First-principles data

According to r2SCAN-L, V6CrGe [Pm-3] (at 9 GPa) has a density of states within about 0.2 eV of the Fermi level of 0.795 states/eV per atom.
According to HSE, orthorhombic KAsS3 [Immm] has a calculated band gap of 2.27 eV.
According to GGA-PBEsol, trigonal Pb3FeNb2O9 [P-3m1] has a formation energy of -1.88 eV per atom.
At the r²SCAN level, orthorhombic K2CdGe [Cmcm] shows a volume of 33.6 Å³ per atom.
At the r²SCAN level, rhombohedral Ga2NAs [R3m] (+0.8% biaxial strain in the (0001) plane) shows a volume of 17.0 Å³ per atom.
At the SCAN level, rhombohedral Au2AgSn4 [R-3m] (remark: doubtful: it includes the strain energy of another functional's geometry) shows a formation energy of -0.11 eV per atom.
At the GGA-PBEsol level, tetragonal Mn3CoGa4 [P4/mmm] (-1% biaxial strain in the (110) plane) shows a volume of 12.5 Å³ per atom.
At the PET-MAD-S 1.6 (machine-learned potential) level, monoclinic Ge6Se5Te [C2/m] (+3% uniaxial strain along [100]) (remark: doubtful: the cells may differ in a second way, such as a distortion that only some of them made, so their differences needn't come from the stated change) shows a volume of 23.9 Å³ per atom.
According to r2SCAN+D3(BJ), hexagonal Ta3ReS8 [P-6m2] (+4.5% biaxial strain in the (0001) plane, other dimensions held) has a mean distance to the nearest neighbour of 2.486 Å, a shortest distance from Ta to its first shell of neighbours of 2.498 Å and a longest distance from Ta to its first shell of neighbours of 2.508 Å.
According to GGA-PBEsol, rhombohedral CrB3 [R-3m] has a density of states within about 0.2 eV of the Fermi level of 0.362 states/eV per atom.
At the HSE level, tetragonal BSb [P4_2/mnm] shows a volume of 18.9 Å³ per atom.
According to PET-OMat-S (machine-learned potential), trigonal Zn7HgSe7Te [P3m1] (-1% uniaxial strain along [0001]) has an energy relative to the unstrained cell of 0.660 meV/atom and a uniaxial stress, positive in tension of -0.850 GPa.
According to HSEsol, Pd2AgSn [P4/mmm] (on the lattice of Pd2CuSn) has a bulk modulus of 237 GPa.
According to PET-OMAD-S (machine-learned potential), monoclinic AuAg2Bi4 [C2/m] has a lowest optical phonon at the zone centre (negative if imaginary) of 36.87 cm⁻¹.
According to HSE, hexagonal GaB2As3 [P6_3mc] (-0.5% biaxial strain in the (0001) plane) has a calculated smallest direct gap of 0.968 eV.
At the mBEEF level, La2Pt2CuAuZn4 [P-4m2] shows a density of states within about 0.2 eV of the Fermi level of 0.534 states/eV per atom.